Simulation summary

At the binary-encounter-Bethe (BEB) theory on Hartree-Fock orbitals with an ωB97M-V threshold level, gaseous ScCl3(PH3) (name: trichloro(phosphine)scandium) (remark: not checked against measurements; Hartree-Fock's electronic state may differ from DFT's) shows a maximum total EI cross section of 16.7 Å² and a position of the maximum in the electron ionisation cross-section of 69 eV. According to scalar-relativistic r2SCAN, an isolated pair of neutral S and Ta atoms (lowest electronic state found, spin-unrestricted) (remark: spin-contaminated, so the true ground state's may differ) has a N↑ − N↓ at 1.3 Å separation of 1, a N↑ − N↓ at 1.4 Å separation of 1, a N↑ − N↓ at 1.5 Å separation of 1, a N↑ − N↓ at 1.6 Å separation of 1, a N↑ − N↓ at 1.8 Å separation of 1 and a N↑ − N↓ at 2 Å separation of 1. At the r2SCAN on r2SCAN+rVV10 geometries level, an N atom (bonded to H, 2 C and Zr) of intact adsorbed Zr(NMe2)4 on H/Ru(0001) (1 ML, fcc hollow) (adsorbate coverage of 0.99 per nm²) (remark: partly dissociated, with a bond stretched by over 18%; a bond of the surface opens) shows a Bader charge on N in the ground state of -1.21 e, a N Bader charge (core-hole state, incl. hole charge) of -1.24 e and a number of electrons gained by the adsorbate on core-hole formation from Bader analysis, which overestimates the charge transfer of 0.49. At the LDA level, wurtzite Al₀.₇₅Sc₀.₂₅N doped with 16.7% Y on the cation sites ((0001) thin film under -2% biaxial strain, one quasirandom Al₂₈Sc₁₂Y₈N₄₈ supercell) (remark: not checked against measurements) shows a static dielectric tensor component ε_11 = ε_22 at constant strain (3 ∥ c) of 10.59 and a clamped static relative permittivity along the c axis of 13.77. At the r2SCAN + spin-orbit coupling level, Au3In in Pmmn (with the a axis shorter than b) (remark: not checked against measurements) shows a squared Drude plasma frequency (ħω_p)² along a of 74.0 eV², a (ħω_p,b)² of 58.1 eV² and a (ħω_p,c)² of 53.2 eV². According to ωB97M-V//ωB97X-D3(BJ), the gas-phase dissociative electron attachment e⁻ + SiHMe(OEt) → SiMe(OEt)⁻ + H (remark: not checked against measurements) has a 0 K thermochemical threshold energy of 2.13 eV. According to r2SCAN-D4//rev-vdW-DF2, solid Hf(C7H7)(C5H4Me) (C7H7 has SMILES C1=CC=C[CH-]C=C1) (molecular solid in P21/c, primitive cell of 4 formula units, assumed to pack like the corresponding zirconium compound) (remark: the same calculation in rev-vdW-DF2 missed its lab check on differences between like compounds) has a sublimation energy excluding zero-point and thermal contributions of 95.0 kJ mol⁻¹, an enthalpy of sublimation at 298 K, estimated as the static sublimation energy minus 2RT of 90.0 kJ mol⁻¹ and a D4 dispersion contribution to the static sublimation energy of 54.3 kJ mol⁻¹. According to r²SCAN, an O atom (bonded to 1 In, 1 Ga and 2 Zn; 3.34 Å from the defect) at an O vacancy (charge 0; the missing O was bonded to 1 In, 1 Ga and 2 Zn; nearest metals Ga at 1.7 Å, In at 1.9 Å, Zn at 2.0 Å, Zn at 2.6 Å and Ga at 2.8 Å) in non-crystalline In–Ga–Zn oxide with [In]:[Ga]:[Zn] = 2:1:3 (remark: not checked against measurements; a learned potential made the glass; it may ionize in a larger cell; with the core hole its sign may differ) has an O 1s XPS binding energy shift (initial-state approximation) referenced to the mean of all O sites in the defect-free film of 0.27 eV and an initial-state O 1s core-level binding energy shift relative to the same atom in the defect-free structure of -0.21 eV. According to ωB97X-D3(BJ), the gas-phase reaction HfI4 + Si(OH)3(Si(OH)3) → Hf(Si(OH)3)I3 + SiI(OH)3 (second reactant: a molecular model of an oxygen vacancy, which is an Si-Si bond; surface modeled: silica) (remark: the new group bends back onto the metal, which a surface may not allow) has a length of the newly formed Hf–Si bond in the first product of 2.62 Å, a Hf–Si Mayer bond order in the first product (new bond) of 0.86 and a Hirshfeld atomic charge of hafnium in product 1 of 0.40 e. At the transition-state theory on rev-vdW-DF2//r2SCAN+rVV10 level, pyridine adsorbed on bare Pt(111) (1.07 nm² cell, gas at 10 Pa) (remark: this method missed its lab check on desorption; its electronic state is in doubt) shows a log10 θ_eq of the intact molecule at 250 °C, neglecting reactions of -0.2. At the r2SCAN on HSE06 geometries level, a N vacancy defect in beta-silicon nitride in P6₃/m (charge +2, spin 1/2, on the N site with 3 Si at a mean 1.73 Å, about Cs symmetry, nucleus: Si with 3 N at 1.68 Å, 3.5 Å from the atom with the most spin) (remark: this charge is never the stable one) shows a site spin magnetisation (Voronoi-cell integration) of 0.192 electrons. According to rev-vdW-DF2 on r2SCAN+rVV10 geometries, the reaction Si-Si + H2O → Si-OH + H-Si of one molecule with one Si-Si bond in non-crystalline SiOₓ of composition x = 1.5 (Si₄₄O₆₆ cell) (at one 2.41 Å bond picked for a low transition state, with the attacked Si bonded to 2 O and 2 Si, and the leaving Si to 4 Si at angles of 97°, 118° and 121° to the bond) (remark: barely checked against measurements; the glass is a bond-switching model; probably about 0.2 eV too low, to judge by coupled cluster on molecules) has an energy of the transition state with respect to the separated reactants (free molecule and glass) of 1.21 eV and an E_a (from the molecule's lowest state next to the bond) of 1.15 eV. According to r²SCAN, a free-standing 1.32 nm thick (111) film of Rh in Fm-3m (6 atomic layers, 300 K, current along [10-1]) (remark: not checked against measurements; magnetic here, unlike the bulk, perhaps spuriously; functionals differ widely on its moments) has a ballistic conductance per unit width of 31.3 G₀/nm, a ballistic conductance per unit cross-sectional area of 1.84 ×10¹⁵ S/m², a per-area ballistic conductance ratio (G/A)/(G/A)_bulk of 0.794, a conductivity ratio σ/σ_bulk assuming equal, constant relaxation times of 0.650 and a majority-spin fraction of the ballistic conductance of 47 %. At the ωB97X-D3(BJ) level, the product complex for the gas-phase ligand-exchange reaction Zn(C₂H₅)₂ + BH₃ → ZnH(C₂H₅) + BH₂CH₂CH₃ (2S+1 = 1) shows a Zn-C bond length (bond that breaks during the reaction) of 3.04 Å, a zinc-carbon bond order from Mayer analysis for the bond that the reaction breaks of 0.00, a B-H bond length (bond that breaks during the reaction) of 1.30 Å, a boron-hydrogen bond order from Mayer analysis for the bond that the reaction breaks of 0.60, a Zn–H separation for the bond created by the reaction of 1.77 Å and a Mayer bond order for the zinc–hydrogen bond established in the course of the reaction of 0.37. According to r2SCAN on r2SCAN+rVV10 geometries, a freestanding (110)-oriented monoclinic HfO₂ (P21/c) thin film with a thickness of 8 cation layers (O adatoms bound as peroxide, 3 per 38 Å² on each surface) (remark: not checked against measurements) has a specific surface energy (mean of both faces, relative to the crystal and free O2 at 0 K) of 2.37 J m-2, a formation energy relative to monoclinic P21/c bulk and gas-phase O₂ at 0 K of 700.3 meV per cation, an energy change on O₂ uptake by the bare film to form peroxide, per oxygen atom added (negative if favored) of 0.557 eV and a vacuum-level difference ΔE_vac between the two sides (absolute value) of 0.01 eV. At the r2SCAN+rVV10 level, Sn cluster with 4 atoms on Cu(100) (lowest in energy among the flat-lying isomers) shows a minimum Sn-Sn interatomic distance in the cluster of 3.01 Å, a d_min to surface Cu of 2.55 Å, a cluster net charge from Bader analysis of 0.68 e, a Σm_Hirshfeld over the cluster atoms (spin only) of 0.0 Bohr magnetons and an energy to detach the cluster from the support with its shape held frozen (positive if bound) of 9.22 eV. At the transition-state theory on rev-vdW-DF2//r2SCAN+rVV10 level, tetrakis(dimethylamido)titanium adsorbed on a full inhibitor layer of acetic acid (bound by AcOH + OH* → C2H3O2* + H2O; 3.4 per nm²) on a-SiO₂ slab with 4.1 surface OH per nm² (A = 1.45 nm² per cell) (remark: not checked against measurements; one patch of a glass that a learned potential made; the slab has a lower form; with estimated vibrations) shows a log10 of the rate coefficient for molecular desorption in s⁻¹ at 150 °C of 12.8. At the RPBE on r2SCAN+rVV10 geometries level, a short-circuited SrRuO₃/PbTiO₃/SrRuO₃ (001) capacitor with a tetragonal P4mm film and SrO-terminated electrodes (9 cation planes thick, ending in TiO2, cubic perovskite SrRuO3 strained to fit the film, abrupt single-domain model, polarity named as it started) (remark: the same calculation in HSE06 missed its lab check; the film is so thin that its interfaces distort its middle; the film lost most of its polarization as it relaxed; sensitive to spin) shows an electron injection barrier at the electrode from which the polarization points away of 0.57 eV, a φ_Bn at the interface where P points from the film into the electrode of 0.54 eV, a φ_Bp at the interface where P points from the electrode into the film of 0.99 eV and a hole Schottky barrier height with polarization pointing toward the interface of 1.02 eV. At the GGA-PBEsol level, the fcc Cu(111) / 4 atomic planes of CsCl-type RuAl(110) / fcc Cu(111) junction (layer sequence from the bottom, lattice-matched with 18:8:18 surface cells, maximum strain of 1.6%, close-packed rows unrotated, leads aligned with each other) (remark: the same calculation in r2SCAN missed its lab check; an idealized interface) shows a work of adhesion per unit area of the upper Cu to the RuAl of 3.33 J m-2. At the HSE06//r2SCAN+rVV10 level, a rearranged form of bare β-Ga2O3(010), after replacing 2.9 O per nm² by 2 F each (1.37 nm² cell) (remark: a rebuilt layer, which a real surface needn't reach) shows a vacuum potential energy step change from the unmodified surface, relative to the deep-slab potential of -0.95 eV. According to B3LYP-D4/C-PCM with no outer waters, aqueous [Cd(OH)4]²⁻ (tetrahedral, singlet) (remark: a structure keeps a stray imaginary mode) has a minimum Cd–OH bond distance of 2.213 Å and a maximum Cd–O bond length to a hydroxide ligand of 2.221 Å. At the rev-vdW-DF2 level, the CH₃NHC/Ni(111) adsorption system (remark: this method missed its lab check) shows a formation energy w.r.t. CH₄(g) + NH₃(g) + H₂(g) of 1.59 eV. According to ωB97M-V/SMD//B3LYP-D4, the aqueous cleavage of the Si-O bond of Si(OSiH3)2F-OSiH3 (a cluster model of SiO2) by HF with HCl (3 further explicit waters, etchant at 1 mol/L, its parts already together, associative path) (remark: this method missed its lab check) has a relative electronic energy of the product complex (separated reactants set to zero) of -45.9 kJ mol⁻¹. At the GGA-PBEsol level, SrTiO₃ (perovskite, 4 f.u. cell, 1 Zr in place of Ti) (epitaxial (001) film, -1% in-plane biaxial strain, P1 symmetry, axes a_pc ≤ b_pc) (remark: the same calculation in PBEsol on the r2SCAN+rVV10 structure missed its lab check; for one orientation of the dopants; its symmetry isn't settled) shows an optical dielectric constant along the a axis of 5.69, a b-axis optical permittivity of 5.69 and a high-frequency relative permittivity parallel to the c axis of 5.48.